Simulation summary

Compound	System	Functional	Remark	Result
vacancy-compensated Y-doped Pca2₁ ZrO2, Y on 6.25% of cation sites and vacancies on 1.56% of O sites	(001) film at +3% biaxial strain, one quasi-random Zr30Y2O63 cell, lowest unconstrained path found for polarization reversal in 32 formula units	LDA	not checked against measurements; the path passes a structure below both polar states; its saddle is one of uniform reversal	energy barrier for polarization reversal 18.8 meV per formula unit
wurtzite AlN doped with 16.7% Y on the cation sites	(0001) film at +3% biaxial strain, one quasi-random Al40Y8N48 cell, lowest unconstrained path found for polarization reversal in 48 formula units	r²SCAN+rVV10	not checked against measurements	energy barrier for polarization reversal 54.1 meV per formula unit
ZrO2 (Pca2₁) doped with Si at 3.12% of the cation sublattice	stress-free, one quasi-random Zr31SiO64 cell, uniform polarization reversal through the tetragonal structure	r²SCAN+rVV10	not checked against measurements; the path passes a structure below both polar states	energy barrier for polarization reversal 8.8 meV per formula unit
polar orthorhombic (Pca21) ZrO2 with Mg on 3.12% of the cation sites and compensating vacancies on 1.56% of the O sites	(111) film at +1% biaxial strain, one quasi-random Zr31MgO63 cell, lowest unconstrained path found for polarization reversal in 32 formula units	HSE06 on r²SCAN+rVV10 geometries	not checked against measurements; its saddle is one of uniform reversal	energy barrier for polarization reversal 22.8 meV per formula unit
wurtzite AlN with Ca on 4.17% of the cation sites and O on 4.17% of the anion sites	stress-free, one quasi-random Al46Ca2N46O2 cell, uniform polarization reversal through the layered hexagonal structure	LDA	not checked against measurements	energy barrier for polarization reversal 178.4 meV per formula unit; E_reversed − E_initial (dopants fixed in place) 3.0 meV per formula unit; switched charge density along c divided by two (P_s) 130.1 μC/cm2
wurtzite GaN with Ca on 8.33% of the cation sites and Ta on 4.17% of the cation sites	stress-free, one quasi-random Ga42Ca4Ta2N48 cell, uniform polarization reversal through the layered hexagonal structure	r2SCAN	not checked against measurements	energy barrier for polarization reversal 382.5 meV per formula unit; E_reversed − E_initial (dopants fixed in place) 4.2 meV per formula unit; switched charge density along c divided by two (P_s) 126.2 μC/cm2
polar o-Hf0.5Zr0.5O2 co-doped on the cation sublattice with La (6.25%) and Ta (6.25%)	stress-free, one quasi-random Hf14Zr14La2Ta2O64 cell, lowest unconstrained path found for polarization reversal in 32 formula units	HSE06 on r²SCAN+rVV10 geometries	not checked against measurements	energy barrier for polarization reversal 32.1 meV per formula unit
w-AlN:B with B at 16.7% of cation sites, located in every other (0001) cation plane	stress-free, Al40B8N48 cell, lowest unconstrained path found for polarization reversal in 48 formula units	r2SCAN	not checked against measurements	energy barrier for polarization reversal 72.9 meV per formula unit
HfO2 (Pca2₁) doped with Ti at 6.25% of the cation sublattice	(111) film at +1% biaxial strain, one quasi-random Hf30Ti2O64 cell, lowest unconstrained path found for polarization reversal in 32 formula units	r²SCAN+rVV10	not checked against measurements	energy barrier for polarization reversal 57.6 meV per formula unit
polar orthorhombic Hf0.5Zr0.5O2 (space group Pca2₁)	(111) film at -2% biaxial strain, one quasi-random Hf16Zr16O64 cell, uniform polarization reversal with oxygen crossing the cation planes, through Pbcm	PBEsol	not checked against measurements	energy barrier for polarization reversal 131.6 meV per formula unit; switched charge density along c divided by two (P_s) 65.1 μC/cm2
wurtzite AlN doped with 16.7% Gd on the cation sites	(0001) film at +2% biaxial strain, one quasi-random Al40Gd8N48 cell, lowest unconstrained path found for polarization reversal in 48 formula units	r2SCAN	not checked against measurements	energy barrier for polarization reversal 57.0 meV per formula unit
polar orthorhombic ZrO2 (space group Pca2₁)	(001) film at +1% biaxial strain, uniform polarization reversal with the polar and spacer layers swapping roles	PBEsol	not checked against measurements	energy barrier for polarization reversal 43.6 meV per formula unit; switched charge density along c divided by two (P_s) 50.8 μC/cm2
wurtzite Al0.75Sc0.25N with Zn on 8.33% of the cation sites and Si on 8.33% of the cation sites	stress-free, one quasi-random Al28Sc12Si4Zn4N48 cell, lowest unconstrained path found for polarization reversal in 48 formula units	PBEsol	not checked against measurements	energy barrier for polarization reversal 64.7 meV per formula unit
wurtzite AlN doped with 8.33% La on the cation sites	stress-free, one quasi-random Al44La4N48 cell, uniform polarization reversal through the layered hexagonal structure	PBEsol	not checked against measurements	energy barrier for polarization reversal 227.6 meV per formula unit; E_reversed − E_initial (dopants fixed in place) 0.9 meV per formula unit; switched charge density along c divided by two (P_s) 126.1 μC/cm2
Pca21-phase HfO2 with calcium on 3.12% of its cation sites, 1.56% of its O sites vacant to compensate and a further 1.56% vacant without compensation	stress-free, one quasi-random Hf31CaO62 cell, uniform polarization reversal through the tetragonal structure	r2SCAN	not checked against measurements	energy barrier for polarization reversal 72.6 meV per formula unit; E_reversed − E_initial (dopants fixed in place) 24.9 meV per formula unit; switched charge density along c divided by two (P_s) 47.8 μC/cm2
polar orthorhombic (Pca21) Hf0.5Zr0.5O2 with Ga on 6.25% of the cation sites and compensating vacancies on 1.56% of the O sites	(001) film at -2% biaxial strain, one quasi-random Hf15Zr15Ga2O63 cell, lowest unconstrained path found for polarization reversal in 32 formula units	HSE06 on r²SCAN+rVV10 geometries	not checked against measurements; the path passes a structure below both polar states	energy barrier for polarization reversal 36.1 meV per formula unit